Computed values

Within DFT-LDA, a neutral vacant S site in Na6S2O9 (space group I4/mmm) (34-atom cell, from the pure elements) (remark: doubtful: it includes the strain energy of another functional's geometry) is found to have an E_form of 14.02 eV.